Calculated properties

alpha-quartz SiO2 (space group P3221), S on O's site next to Zr on Si's site, net spin 0 μB at charge +2 and 1 μB at charge +1, in a metastable form at charge +2
functional: DD-r2SCAN
remark: it has rearranged away from the named sites; a lower electronic state was found; one vibration describes it poorly; such values missed their lab check
dimensionless Huang–Rhys coupling constant S for the defect relaxing in charge state +2 from its charge +1 geometry: 57
effective vibrational quantum ħΩ at charge +2 along the generalized coordinate Q between charge states +2 and +1: 41 meV
dimensionless Huang–Rhys coupling constant S for the defect relaxing in charge state +1 from its charge +2 geometry: 180
effective vibrational quantum ħΩ at charge +1 along the generalized coordinate Q between charge states +2 and +1: 21 meV
PL band width W(0 K) for electron capture by the +2 state: 0.79 eV

Al(CH3CH(CH2)CH3)2(acac) adsorbed on Al-terminated NiAl(100), acac: acetylacetonate
functional: rev-vdW-DF2
d_min(C–Al), adsorbate C to surface Al: 2.20 angstrom
d_min(O–Al), adsorbate O to surface Al: 1.90 angstrom
aluminum–carbon bond length in the adsorbate: 1.99 angstrom
longest carbon-carbon bond length in the adsorbate: 1.54 angstrom
longest aluminum-oxygen bond length in the adsorbate: 1.89 angstrom
longest carbon-oxygen bond length in the adsorbate: 1.47 angstrom

the reaction SiClF2* → SiF2* + Cl* on Si-terminated HfSi(210) (axes b < c < a)
functional: harmonic transition-state theory on RPBE//rev-vdW-DF2
200 °C forward rate constant, log10(k/s⁻¹): 12.2
300 °C forward rate constant, log10(k/s⁻¹): 12.3
400 °C forward rate constant, log10(k/s⁻¹): 12.4
log10 of the reverse rate constant in s⁻¹ at 300 °C, per site at unit coverages: 10.5

single-layer ZrS2 stacked on polar single-layer In2Te3 with the α-In2Se3 structure, 2×2 on √3×√3 cells, rotated by 30°, the polar layer strained to fit, as the polar layer's dipole switches from away from ZrS2 to toward it
functional: optB86b-vdW
remark: not checked against measurements; rough, as the gap is nearly or fully closed; sensitive to the choice of valence shells
ΔE: -0.71 meV/Å²